Simulation summary

formula & space group & functional & remark & result \\
\hline
Al2NiTi & #123 & EAM (force field) & doubtful: it relaxed to a cell whose proportions differ from the given one's by over 8% & V/N 15.5 Å^3/atom \\
In3Ta & #139 & DFT-HSE06 & - & lowest ω_opt(Γ) (< 0 if imaginary) 74.19 1/cm \\